GGA-PBEsol gives cubic ordered PuAs₀.₂₅P₀.₇₅ in Pm3̄m an enthalpy of mixing ΔH_mix from the Fm3̄m end members PuAs and PuP of 12.37 meV per atom, a Poisson's ratio (Voigt–Reuss–Hill average) of 0.241, a polycrystalline longitudinal sound velocity of 3.889 km s⁻¹, an isotropic aggregate V_S of 2.273 km s⁻¹ and a Debye temperature derived from elastic moduli of 266.9 K.